When AlB2-type TaB2 (P6/mmm) (at 6 GPa) is calculated with GGA-PBE, the electronic density of states near the Fermi level (within about 0.2 eV) is 0.344 states/eV per atom, the mean carrier speed at the Fermi energy is 8.674 10⁵ m/s, the free-carrier plasma energy averaged over all directions is 9.178 eV, the basal-plane Drude plasma energy ħω_p is 9.052 eV, the intraband plasma frequency ω_p (E ∥ c) is 9.424 eV and the directionally averaged resistivity–mean free path product is 5.742 10⁻¹⁶ Ω m².
We ran MS2 on Hf2VSe6 (P-3m1) (remark: doubtful) and found that its electronic density of states near the Fermi level (within about 0.2 eV) is 0.409 states/eV per atom.
We ran rev-vdW-DF2 on Ti3S2Se4 (P-3m1) and found that its electronic density of states near the Fermi level (within about 0.2 eV) is 0.290 states/eV per atom.
We ran r²SCAN on In2Ga2SeTe3 (Pmm2) and found that its electronic density of states near the Fermi level (within about 0.2 eV) is 0.394 states/eV per atom.
When cubic ZrN (+2.4% biaxial strain in the (001) plane, other dimensions held) is calculated with rSCAN, the electronic density of states near the Fermi level (within about 0.2 eV) is 0.340 states/eV per atom, the mean carrier speed at the Fermi energy is 9.967 10⁵ m/s, the energy relative to the unstrained structure is 25.92 meV/atom and the half-trace of the in-plane stress tensor (compression negative) is 13.81 GPa.
When NbMoCo4 (F-43m) is calculated with AM05, the electronic density of states near the Fermi level (within about 0.2 eV) is 1.793 states/eV per atom.
When Ti4TaC5 (R-3m) is calculated with LAK, the electronic density of states near the Fermi level (within about 0.2 eV) is 0.192 states/eV per atom.
We ran GGA-PBE on an ultrathin sheet of NbS2 and found that its electronic density of states near the Fermi level (within about 0.2 eV) is 0.890 states/eV per atom.
We ran GGA-PBE on IrPtNi2Si4 (Pm) and found that its electronic density of states near the Fermi level (within about 0.2 eV) is 0.240 states/eV per atom.
We ran SCAN on Ni2AsSb (P-6m2) and found that its electronic density of states near the Fermi level (within about 0.2 eV) is 0.440 states/eV per atom and its mean carrier speed at the Fermi energy is 6.583 10⁵ m/s.
When CoAgCu2 (Pmm2) is calculated with r²SCAN, the electronic density of states near the Fermi level (within about 0.2 eV) is 0.863 states/eV per atom, the mean carrier speed at the Fermi energy is 2.940 10⁵ m/s, the spin polarization near the Fermi level is -65.47 % and the largest local spin magnetic moment μ_spin is 1.804 μ_B.
When BaSnO2Cl2 (P4mm) is calculated with GGA-PBE (remark: doubtful), the electronic density of states near the Fermi level (within about 0.2 eV) is 0.094 states/eV per atom.
When Ti3Co3GeSi2 (P-6) (-1.2% uniaxial strain along [1-100]) is calculated with LDA, the electronic density of states near the Fermi level (within about 0.2 eV) is 0.731 states/eV per atom, the energy relative to the unstrained structure is 1.376 meV/atom and the uniaxial stress (tension positive) is -3.140 GPa.
We ran r2SCAN+rVV10 on SnMoSTe3 (P3m1) and found that its electronic density of states near the Fermi level (within about 0.2 eV) is 0.374 states/eV per atom.
We ran r²SCAN on LiVNBr (P-6m2) (at 4 GPa) and found that its electronic density of states near the Fermi level (within about 0.2 eV) is 0.220 states/eV per atom, its spin polarization near the Fermi level is 86.26 % and its largest local spin magnetic moment μ_spin is 1.046 μ_B.
When SnP3 (R-3m) (at 4 GPa) is calculated with r²SCAN, the electronic density of states near the Fermi level (within about 0.2 eV) is 0.215 states/eV per atom.